Calculated properties

FePt5Zn4 (P4/mmm, tetragonal) by DFT-HSE06 → calculated band gap 0.00 eV